Computed values

Crystal & Symmetry & Case & Theory & Result \\
\hline
ZnAu2Ga & P63/mmc & at 2.5 GPa & DFT-PBEsol & electronic DOS in a window of about ±0.2 eV centered on the Fermi energy 0.193 states/eV per atom \\
Na4 O5 Te1 & I4 & +0.5% (110) biaxial strain & DFT-PBEsol & calculated lowest direct bandgap 1.951 eV \\